Computed values

Calculations on p-type transport in Ba<sub>2</sub>LaSbO<sub>6</sub> (#148) with HSE06 with spin–orbit coupling yield a 900 K Seebeck coefficient when doped to 1e+18 carriers per cubic centimeter of 884 μV K⁻¹, a 900 K Seebeck coefficient when doped to 1e+19 carriers per cubic centimeter of 685 μV K⁻¹, a 900 K Seebeck coefficient when doped to 1e+20 carriers per cubic centimeter of 487 μV K⁻¹ and a 900 K Seebeck coefficient when doped to 1e+21 carriers per cubic centimeter of 290 μV K⁻¹.
Calculations on n-type conduction in Al<sub>5</sub>Sb<sub>3</sub>Te<sub>3</sub> (#25) with r²SCAN with spin–orbit coupling yield a 900 K Seebeck coefficient when doped to 1e+18 carriers per cubic centimeter of -682 μV K⁻¹, a 900 K Seebeck coefficient when doped to 1e+19 carriers per cubic centimeter of -494 μV K⁻¹, a 900 K Seebeck coefficient when doped to 1e+20 carriers per cubic centimeter of -300 μV K⁻¹ and a 900 K Seebeck coefficient when doped to 1e+21 carriers per cubic centimeter of -132 μV K⁻¹.
With r²SCAN with spin–orbit coupling, we obtain for n-type conduction in CoAuSe<sub>2</sub> (#166) (remark: The undoped crystal's own electrons and holes change the coefficient by 10 μV/K or more up to 10²⁰ per cm³ at 300 K, up to 10²⁰ at 600 K and up to 10²¹ at 900 K, and the second set's often at heavier doping and lower temperature too. Those values hang on the overlap, and on giving electrons and holes the same relaxation time. r2SCAN can close a real gap. HSE06 gives these bands a gap of 0.36 eV) a 900 K Seebeck coefficient when doped to 1e+18 carriers per cubic centimeter of -95 μV K⁻¹, a 900 K Seebeck coefficient when doped to 1e+19 carriers per cubic centimeter of -97 μV K⁻¹, a 900 K Seebeck coefficient when doped to 1e+20 carriers per cubic centimeter of -112 μV K⁻¹ and a 900 K Seebeck coefficient when doped to 1e+21 carriers per cubic centimeter of -127 μV K⁻¹.
With r²SCAN with spin–orbit coupling, we obtain for holes in SiO2 (P21/c) a 900 K Seebeck coefficient when doped to 1e+18 carriers per cubic centimeter of 817 μV K⁻¹, a 900 K Seebeck coefficient when doped to 1e+19 carriers per cubic centimeter of 618 μV K⁻¹, a 900 K Seebeck coefficient when doped to 1e+20 carriers per cubic centimeter of 421 μV K⁻¹ and a 900 K Seebeck coefficient when doped to 1e+21 carriers per cubic centimeter of 228 μV K⁻¹.
Calculations on electrons in monoclinic RbH2PO4 (P21/m) with r²SCAN with spin–orbit coupling yield a 900 K Seebeck coefficient when doped to 1e+18 carriers per cubic centimeter of -546 μV K⁻¹, a 900 K Seebeck coefficient when doped to 1e+19 carriers per cubic centimeter of -349 μV K⁻¹ and a 900 K Seebeck coefficient when doped to 1e+20 carriers per cubic centimeter of -165 μV K⁻¹.
Calculations on holes in PbSb2Te4 (R-3m) with HSE06 with spin–orbit coupling yield a 900 K Seebeck coefficient when doped to 1e+18 carriers per cubic centimeter of 19 μV K⁻¹, a 900 K Seebeck coefficient when doped to 1e+19 carriers per cubic centimeter of 163 μV K⁻¹, a 900 K Seebeck coefficient when doped to 1e+20 carriers per cubic centimeter of 220 μV K⁻¹ and a 900 K Seebeck coefficient when doped to 1e+21 carriers per cubic centimeter of 97 μV K⁻¹.
With r²SCAN with spin–orbit coupling, we obtain for p-type transport in Na<sub>3</sub>AgS<sub>2</sub> (#72) a 900 K Seebeck coefficient when doped to 1e+18 carriers per cubic centimeter of 799 μV K⁻¹, a 900 K Seebeck coefficient when doped to 1e+19 carriers per cubic centimeter of 601 μV K⁻¹, a 900 K Seebeck coefficient when doped to 1e+20 carriers per cubic centimeter of 403 μV K⁻¹ and a 900 K Seebeck coefficient when doped to 1e+21 carriers per cubic centimeter of 212 μV K⁻¹.
Calculations on holes in CuMgVO4 (Cmcm) with r²SCAN with spin–orbit coupling (remark: The undoped crystal's own electrons and holes change the coefficient by 10 μV/K or more up to 10¹⁸ per cm³ at 900 K, and the second set's often at heavier doping and lower temperature too. Those values hang on the gap, and on giving electrons and holes the same relaxation time. r2SCAN usually makes a gap too narrow. HSE06 gives these bands a gap of 2.62 eV) yield a 900 K Seebeck coefficient when doped to 1e+18 carriers per cubic centimeter of 669 μV K⁻¹, a 900 K Seebeck coefficient when doped to 1e+19 carriers per cubic centimeter of 660 μV K⁻¹, a 900 K Seebeck coefficient when doped to 1e+20 carriers per cubic centimeter of 465 μV K⁻¹ and a 900 K Seebeck coefficient when doped to 1e+21 carriers per cubic centimeter of 266 μV K⁻¹.
Calculations on p-type transport in AlVMoO<sub>7</sub> (#62) with HSE06 with spin–orbit coupling yield a 900 K Seebeck coefficient when doped to 1e+18 carriers per cubic centimeter of 816 μV K⁻¹, a 900 K Seebeck coefficient when doped to 1e+19 carriers per cubic centimeter of 618 μV K⁻¹, a 900 K Seebeck coefficient when doped to 1e+20 carriers per cubic centimeter of 420 μV K⁻¹ and a 900 K Seebeck coefficient when doped to 1e+21 carriers per cubic centimeter of 227 μV K⁻¹.
With HSE06 with spin–orbit coupling, we obtain for holes in (H3O)2ZrF6 (C2/c) (remark: The holes are so heavy that they may hop rather than move in bands, which the calculation assumes) a 900 K Seebeck coefficient when doped to 1e+18 carriers per cubic centimeter of 890 μV K⁻¹, a 900 K Seebeck coefficient when doped to 1e+19 carriers per cubic centimeter of 692 μV K⁻¹, a 900 K Seebeck coefficient when doped to 1e+20 carriers per cubic centimeter of 494 μV K⁻¹ and a 900 K Seebeck coefficient when doped to 1e+21 carriers per cubic centimeter of 294 μV K⁻¹.
With r²SCAN with spin–orbit coupling, we obtain for n-type conduction in CsNaSe (#129) a 900 K Seebeck coefficient when doped to 1e+18 carriers per cubic centimeter of -525 μV K⁻¹, a 900 K Seebeck coefficient when doped to 1e+19 carriers per cubic centimeter of -333 μV K⁻¹ and a 900 K Seebeck coefficient when doped to 1e+20 carriers per cubic centimeter of -179 μV K⁻¹.
With r²SCAN with spin–orbit coupling, we obtain for p-type transport in SrYAgSe<sub>3</sub> (#63) a 900 K Seebeck coefficient when doped to 1e+18 carriers per cubic centimeter of 655 μV K⁻¹, a 900 K Seebeck coefficient when doped to 1e+19 carriers per cubic centimeter of 458 μV K⁻¹, a 900 K Seebeck coefficient when doped to 1e+20 carriers per cubic centimeter of 268 μV K⁻¹ and a 900 K Seebeck coefficient when doped to 1e+21 carriers per cubic centimeter of 112 μV K⁻¹.
Calculations on holes in SrAu2SnS4 (I222) with HSE06 with spin–orbit coupling yield a 900 K Seebeck coefficient when doped to 1e+18 carriers per cubic centimeter of 575 μV K⁻¹, a 900 K Seebeck coefficient when doped to 1e+19 carriers per cubic centimeter of 378 μV K⁻¹, a 900 K Seebeck coefficient when doped to 1e+20 carriers per cubic centimeter of 189 μV K⁻¹ and a 900 K Seebeck coefficient when doped to 1e+21 carriers per cubic centimeter of 51 μV K⁻¹.
With r²SCAN with spin–orbit coupling, we obtain for p-type transport in ZnH<sub>2</sub>Se<sub>2</sub>O<sub>8</sub> (#14) (remark: The holes are so heavy that they may hop rather than move in bands, which the calculation assumes) a 900 K Seebeck coefficient when doped to 1e+18 carriers per cubic centimeter of 857 μV K⁻¹, a 900 K Seebeck coefficient when doped to 1e+19 carriers per cubic centimeter of 659 μV K⁻¹, a 900 K Seebeck coefficient when doped to 1e+20 carriers per cubic centimeter of 461 μV K⁻¹ and a 900 K Seebeck coefficient when doped to 1e+21 carriers per cubic centimeter of 262 μV K⁻¹.
With HSE06 with spin–orbit coupling, we obtain for p-type transport in hexagonal Y<sub>2</sub>O<sub>2</sub>S a 900 K Seebeck coefficient when doped to 1e+18 carriers per cubic centimeter of 731 μV K⁻¹, a 900 K Seebeck coefficient when doped to 1e+19 carriers per cubic centimeter of 533 μV K⁻¹, a 900 K Seebeck coefficient when doped to 1e+20 carriers per cubic centimeter of 336 μV K⁻¹ and a 900 K Seebeck coefficient when doped to 1e+21 carriers per cubic centimeter of 147 μV K⁻¹.
With r²SCAN with spin–orbit coupling, we obtain for electrons in SrCF (C2/m) a 900 K Seebeck coefficient when doped to 1e+18 carriers per cubic centimeter of -718 μV K⁻¹, a 900 K Seebeck coefficient when doped to 1e+19 carriers per cubic centimeter of -519 μV K⁻¹, a 900 K Seebeck coefficient when doped to 1e+20 carriers per cubic centimeter of -324 μV K⁻¹ and a 900 K Seebeck coefficient when doped to 1e+21 carriers per cubic centimeter of -148 μV K⁻¹.